DFT results

We ran r2SCAN+rVV10 on the etch step *RuO2 + *Cl → RuO2Cl(g) (the Ru is an adatom, and takes Cl from the terrace) on Ru(101̄0) with 1.1×10¹⁴ Cl/cm² on its terrace (A = 0.92 nm² per surface cell) (remark: its electronic state is in doubt; r2SCAN+rVV10's magnetism here may be an artefact) and found that its Bader charge of the reacting Cl atom at the transition state is -0.50 e.